Q: What does HSE06 give for Pb_Si in quartz (silicon dioxide) (P3₂21, #154)?
A: The distance from the Pb atom to its nearest neighbour, O (charge -2) is 2.17 Å and the displacement of the Pb atom from the lattice site (charge -2) is 0.73 Å.

Q: What does DD-RSH-CAM give for Pb_Zr in t-zirconium dioxide (remark: this charge state isn't settled)?
A: The distance from the Pb atom to its nearest neighbour, O (charge +2) is 2.06 Å, the displacement of the Pb atom from the lattice site (charge +2) is 0.04 Å, the distance from the Pb atom to its nearest neighbour, O (charge 0) is 2.08 Å, the displacement of the Pb atom from the lattice site (charge 0) is 0.00 Å, the distance from the Pb atom to its nearest neighbour, O (charge -2) is 2.40 Å and the displacement of the Pb atom from the lattice site (charge -2) is 0.00 Å.